DFT-PBEsol predicts that the (100) surface of In3NAs2 in Imm2 (4.0 Å film) has an ionization potential of 5.3 eV.

SevenNet-l3i5 (machine-learned potential) predicts that ordered Sc0.25Ga0.5Al0.25N in Cm has a transverse speed of sound in a polycrystal of 4.093 km/s and an elastic Debye temperature of 633.4 K.

DFT-PBE gives the point defect Ta(Nb) in ScNbO4 in Pmc2_1 (site fraction 1/4) a substitution energy of -0.5 eV.

DFT (LDA) predicts that a (0001)-oriented surface of ScInO3 in R-3 (slab thickness = 18.9 Å) has a mean distance to the nearest neighbour of 2.044 Å, a distance between the film's outermost nuclei of 16.80 Å and a shortest distance between two atoms of 1.967 Å.